chromium dioxide, (100) surface slab, t ≈ 9 Å, outermost O atoms replaced with Se
functional: GGA-PBEsol
magnetic moment: 0.69 μB/atom